Calculated properties

rhombohedral Sc3Sn2N4 (R-3m, #166) | PET-OMAD-S (machine-learned potential) (remark: without LO-TO splitting) | ω_max(Γ) 687 1/cm